## amorphous indium-gallium oxide (1:1 In:Ga), Ga atom (bonded to 4 O at 1.79 to 1.93 Å), defect-free quenched configuration #2
r²SCAN results
remark: such values missed their lab check; a learned potential made the glass
quadrupole coupling C_Q of ⁷¹Ga: 21.9 MHz
field-gradient asymmetry η: 0.27

## amorphous indium-gallium oxide (1:5 In:Ga), Ga atom (bonded to 4 O; 3.07 Å from the defect) at interstitial H (charge -1; as a hydroxyl; nearest metals Ga at 2.6 Å, Ga at 2.6 Å, In at 2.8 Å, Ga at 3.1 Å and Ga at 3.1 Å)
LAK on r²SCAN geometries results
remark: such values missed their lab check; a learned potential made the glass; metals trap two of the electrons, and in HSE06 such forms are almost never as stable as charge +1
quadrupole coupling C_Q of ⁷¹Ga: -5.8 MHz

## amorphous Ga₂O₃, Ga atom (bonded to 5 O; to 6 O without the defect; 2.15 Å from the defect) at an O vacancy (charge +2; the missing O was bonded to 4 Ga; nearest metals Ga at 2.1 Å, Ga at 2.2 Å, Ga at 2.3 Å, Ga at 2.4 Å and Ga at 3.3 Å)
HSE06 on r²SCAN geometries results
remark: such values missed their lab check; a learned potential made the glass
quadrupole coupling C_Q of ⁷¹Ga: -17.8 MHz

## amorphous InGaZnO₄, Ga atom (bonded to 4 O; 3.89 Å from the defect) at an O vacancy (charge 0; the missing O was bonded to 2 In and 1 Ga; nearest metals In at 1.9 Å, In at 1.9 Å, Ga at 3.0 Å, In at 3.1 Å and Ga at 3.5 Å)
LAK on r²SCAN geometries results
remark: such values missed their lab check; a learned potential made the glass
quadrupole coupling C_Q of ⁷¹Ga: 15.3 MHz

## amorphous gallium-zinc oxide (1:5 Ga:Zn), Ga atom (bonded to 4 O; 3.86 Å from the defect) at an O vacancy holding two H (charge +2; as one H on metal and a hydroxyl; the missing O was bonded to 4 Zn; nearest metals Zn at 2.1 Å, Zn at 2.2 Å, Zn at 2.3 Å, Zn at 2.8 Å and Zn at 3.7 Å)
HSE06 on r²SCAN geometries results
remark: such values missed their lab check; a learned potential made the glass
quadrupole coupling C_Q of ⁷¹Ga: -17.1 MHz

## non-crystalline In–Ga–Zn oxide with [In]:[Ga]:[Zn] = 1:3:2, Ga atom (bonded to 4 O; 2.49 Å from the defect) at interstitial H (charge +1; as a hydroxyl; nearest metals Ga at 2.4 Å, Ga at 2.5 Å, Ga at 2.5 Å, Ga at 2.7 Å and In at 3.2 Å)
HSE06 on r²SCAN geometries results
remark: such values missed their lab check; a learned potential made the glass
quadrupole coupling C_Q of ⁷¹Ga: -18.3 MHz

## amorphous In-Ga-Zn oxide (In:Ga:Zn = 1:2:1), Ga atom (bonded to 4 O at 1.79 to 1.91 Å) (the lower in coupling of 2 such), defect-free, quenched sample 4
HSE06 on r²SCAN geometries results
remark: such values missed their lab check; a learned potential made the glass; the sign means little, as η is near 1
quadrupole coupling C_Q of ⁷¹Ga: -29.3 MHz

## non-crystalline In–Ga–Zn oxide with [In]:[Ga]:[Zn] = 2:1:1, Ga atom (bonded to 4 O; to 5 O without the defect; 3.64 Å from the defect) at interstitial H (charge -1; as a hydroxyl; nearest metals Ga at 2.4 Å, Ga at 2.7 Å, In at 2.7 Å, Ga at 2.8 Å and Ga at 3.1 Å)
HSE06 on r²SCAN geometries results
remark: such values missed their lab check; a learned potential made the glass; the structure isn't a minimum in HSE06; it may ionize in a larger cell; metals trap two of the electrons, and in HSE06 such forms are almost never as stable as charge +1
quadrupole coupling C_Q of ⁷¹Ga: 20.7 MHz

## amorphous In-Ga-Zn oxide (In:Ga:Zn = 3:1:2), Ga atom (bonded to 4 O and 1 H; to 5 O without the defect; 1.73 Å from the defect) at an O vacancy holding two H (charge 0; as two H on metals; the missing O was bonded to 1 In, 1 Ga and 2 Zn; nearest metals Zn at 1.9 Å, Ga at 1.9 Å, Zn at 2.2 Å, In at 2.8 Å and Ga at 3.4 Å)
LAK on r²SCAN geometries results
remark: such values missed their lab check; a learned potential made the glass
quadrupole coupling C_Q of ⁷¹Ga: 10.2 MHz

## non-crystalline In–Ga–Zn oxide with [In]:[Ga]:[Zn] = 1:3:6, Ga atom (bonded to 4 O; 3.23 Å from the defect) at an O vacancy (charge 0; the missing O was bonded to 1 Ga and 3 Zn; nearest metals Zn at 2.1 Å, Zn at 2.1 Å, Zn at 2.5 Å, Ga at 2.6 Å and Ga at 3.1 Å)
LAK on r²SCAN geometries results
remark: such values missed their lab check; a learned potential made the glass
quadrupole coupling C_Q of ⁷¹Ga: 14.5 MHz

## amorphous In-Ga-Zn oxide (In:Ga:Zn = 1:4:1), Ga atom (bonded to 4 O; 3.69 Å from the defect) at an O vacancy (charge +2; the missing O was bonded to 3 Ga; nearest metals Ga at 1.8 Å, Ga at 2.1 Å, Ga at 2.3 Å, In at 2.8 Å and Ga at 3.3 Å)
r²SCAN results
remark: such values missed their lab check; a learned potential made the glass; includes a lasting rearrangement of the glass; the sign means little, as η is near 1
quadrupole coupling C_Q of ⁷¹Ga: 11.3 MHz
field-gradient asymmetry η: 0.90

## non-crystalline In–Ga–Zn oxide with [In]:[Ga]:[Zn] = 1:1:2, Ga atom (bonded to 4 O at 1.83 to 1.97 Å), defect-free quenched configuration #5
LAK on r²SCAN geometries results
remark: such values missed their lab check; a learned potential made the glass
quadrupole coupling C_Q of ⁷¹Ga: 14.9 MHz

## amorphous gallium-zinc oxide (5:1 Ga:Zn), Ga atom (bonded to 5 O; to 6 O without the defect; 2.12 Å from the defect) at an O vacancy (charge +2; the missing O was bonded to 3 Ga and 1 Zn; nearest metals Ga at 2.1 Å, Ga at 2.3 Å, Ga at 2.8 Å, Zn at 2.9 Å and Ga at 3.1 Å)
r²SCAN results
remark: such values missed their lab check; a learned potential made the glass; includes a lasting rearrangement of the glass
quadrupole coupling C_Q of ⁷¹Ga: 20.9 MHz
field-gradient asymmetry η: 0.62

## non-crystalline In–Ga–Zn oxide with [In]:[Ga]:[Zn] = 2:2:1, Ga atom (bonded to 4 O; 3.10 Å from the defect) at interstitial H (charge -1; as a hydroxyl; nearest metals Zn at 2.5 Å, Ga at 2.5 Å, In at 2.8 Å, Zn at 2.8 Å and In at 3.0 Å)
HSE06 on r²SCAN geometries results
remark: such values missed their lab check; a learned potential made the glass; metals trap two of the electrons, and in HSE06 such forms are almost never as stable as charge +1
quadrupole coupling C_Q of ⁷¹Ga: -13.4 MHz

## non-crystalline In–Ga–Zn oxide with [In]:[Ga]:[Zn] = 2:3:1, Ga atom (bonded to 4 O at 1.82 to 1.88 Å) (the higher in coupling of 2 such), defect-free quenched configuration #1
LAK on r²SCAN geometries results
remark: such values missed their lab check; a learned potential made the glass; the sign means little, as η is near 1
quadrupole coupling C_Q of ⁷¹Ga: 14.7 MHz

## non-crystalline In–Ga–Zn oxide with [In]:[Ga]:[Zn] = 4:2:3, Ga atom (bonded to 5 O at 1.85 to 2.23 Å), defect-free quenched configuration #6
HSE06 on r²SCAN geometries results
remark: such values missed their lab check; a learned potential made the glass; the sign means little, as η is near 1
quadrupole coupling C_Q of ⁷¹Ga: 10.6 MHz

## amorphous gallium-zinc oxide (1:1 Ga:Zn), Ga atom (bonded to 4 O at 1.86 to 1.87 Å), defect-free quenched configuration #2
LAK on r²SCAN geometries results
remark: such values missed their lab check; a learned potential made the glass
quadrupole coupling C_Q of ⁷¹Ga: -8.0 MHz